DFT results

Task: estimate the r2SCAN on HSE06 geometries result for a complex of a Sc substitutional on Zr and a Ga substitutional on Zr in m-zirconia (charge -1, spin 1/2, about C1 symmetry, nucleus: Zr with 7 O at 2.05 to 2.27 Å, 3.68 Å from the atom with the most spin) (remark: this charge is never the stable one; the isotropic part lacks core polarization; in a test radical the isotropic part was over 25% off the all-electron value).
Answer: axial ⁹¹Zr hyperfine coupling b (A∥ = a + 2b) -0.12 MHz